{"formula": "monoclinic ordered Sr0.5Ca1.5SCl2", "sg": "Pm", "xc": "rVV10", "bulk modulus [GPa]": 26}
{"formula": "orthorhombic Ta4GaTe2Se2S4", "sg": "Imm2", "xc": "PET-MAD-S 1.6 (machine-learned potential)", "bulk modulus [GPa]": 58}
{"formula": "ZnCd5Se3Te2S", "sg": "Pm", "xc": "PBEsol", "bulk modulus [GPa]": 51}
{"formula": "tetragonal ordered ZnSe0.5Te0.5", "sg": "I-42d", "xc": "Stillinger-Weber (force field)", "bulk modulus [GPa]": 75}
{"formula": "orthorhombic Hf4Zr2VSb2", "sg": "Amm2", "xc": "MACE-MPA-0 (machine-learned potential)", "bulk modulus [GPa]": 105}
{"formula": "tetragonal MoIr2Rh4Ga", "sg": "P4/mmm", "xc": "r2SCAN", "bulk modulus [GPa]": 286}
{"formula": "monoclinic Sc6Te3S2", "sg": "C2", "xc": "PBEsol", "bulk modulus [GPa]": 68}
{"formula": "rhombohedral TaNiSi", "sg": "R-3m", "xc": "PBEsol", "bulk modulus [GPa]": 188}